Computed values

hexagonal Ga2RhHf6 (space group No. 189); r²SCAN; volume 19.6 Å³/atom
hexagonal AlFe2Ta4 (space group No. 191); r²SCAN; incompressibility 181 GPa
rhombohedral Al2GaGeSiAs3 (space group No. 160); r²SCAN; volume 22.5 Å³/atom
tetragonal Cu2PaSi2 (space group No. 139); r²SCAN; shear modulus G 66 GPa; elastic modulus 170 GPa
trigonal Ga3CuLu2 (space group No. 156); r²SCAN; volume 18.5 Å³/atom
trigonal In4Mg4SiTe12 (space group No. 143); HSE; theoretical E_gap 1.00 eV
orthorhombic B3As2P (space group No. 36); HSE06+D3; volume 12.5 Å³/atom
orthorhombic Nb5BiPb8Se19 (space group No. 38), no spin; r2SCAN+rVV10; volume 25.4 Å³/atom
monoclinic V4Sc2AgKO14 (space group No. 3); HSE; theoretical E_gap 3.60 eV
monoclinic Cu11O12 (space group No. 12), (100) surface; r2SCAN+U+rVV10; specific surface energy 0.39 J m⁻²
rhombohedral TaBiCa2O6 (space group No. 146); HSE; theoretical lowest direct bandgap 4.30 eV; bandgap calculated with spin–orbit coupling (SOC) 3.71 eV
monoclinic WPO5F (space group No. 14); HSE06+D3; volume 13.5 Å³/atom
orthorhombic titanium(IV) oxide (space group No. 58); r²SCAN; formation enthalpy -3.23 eV atom⁻¹ [measured: TiO2 (phase not stated): formation enthalpy -944.7 kJ/mol (298 K)]
tetragonal Hf2KN3 (space group No. 139), temperature: 300; r²SCAN; largest principal value of the r2SCAN BTE lattice thermal conductivity tensor at 300 K 29.86 W/(m·K); κL (avg., isotopically pure, 300 K, r2SCAN-BTE) 28.66 W/(m·K); relative weight of four-phonon processes in the scattering of heat-conducting phonons at 300 K (r2SCAN Boltzmann transport) 4.0 %; κ-weighted median phonon MFP (r2SCAN, BTE, 300 K) 85.2 nm; κ_lat along the a axis at 300 K from the phonon Boltzmann equation in r2SCAN 27.43 W/(m·K); lattice thermal conductivity along the b axis at 300 K (BTE, r2SCAN) 27.43 W/(m·K)
trigonal Al2BaC2 (space group No. 164), (01-11) surface; r²SCAN; ionization potential 1.99 eV
NaFePt2 (space group Pnma); r²SCAN; incompressibility 89 GPa